Simulation summary

At the rev-vdW-DF2 level, TiH(NH) on N/Ti-terminated TiN(100) (remark: this method missed its lab check) shows a formation energy relative to Ti(s), NH<sub>3</sub>(g) and H<sub>2</sub>(g) of -0.25 eV.
According to HSE06+rVV10 on r2SCAN+rVV10 geometries, one Cr atom on free-standing monolayer 1H-WSe2 with a vacancy of one W and all its six Se neighbours (remark: the same calculation in r2SCAN+rVV10 missed its lab check; the empty opening is metastable) has an E<sub>ads</sub> at the most favorable site, referenced to the isolated atom, positive for binding of 4.66 eV and a relative energy of the deepest site (zero: adatom on pristine sheet) of -3.91 eV.
At the HSE06-D3(BJ)//r2SCAN+rVV10 level, the reaction [C5H7O2]* + MoOF4 → F* + [C5H7O2]MoOF3* at a full inhibitor layer of acetylacetone (enol) (bound by Hacac + OH* → C5H7O2* + H2O; 3.6 per nm²), less one molecule per cell, on non-crystalline Al<sub>2</sub>O<sub>3</sub> with 7.2 surface OH groups per square nanometer (1.11 nm² cell) (remark: not checked against measurements; one patch of a glass that a learned potential made; the slab has a lower form) shows an energy of the transition state with respect to the separated reactants of 0.80 eV, a transition-state energy relative to the adsorbed state of 1.96 eV and a ΔE, separated reactants → adsorbed products of 0.02 eV.
At the r2SCAN ΔSCF on r2SCAN+rVV10 geometries level, a surface Ru atom (bonded to H and 9 Ru; 1.2 Å below the adsorbate-free surface's top heavy atom; one of 2 alike) beside intact adsorbed SiMe3(NEt2) on Ru(0001)-(2×2) with 0.25 ML of O in hcp sites (coverage 0.99 per nm²) (remark: its lab check passed, but had no case like this) shows a Ru 3d5/2 core-level binding energy (CLBE, Fermi-level reference, aligned to one measured peak) of 279.55 eV, a ΔBE(Ru 3d5/2) vs. the substrate peak of -0.45 eV, an initial-state contribution to the substrate-referenced ruthenium 3d5/2 binding-energy shift of -0.41 eV and a Ru 3d5/2 final-state shift vs. the substrate line of -0.04 eV.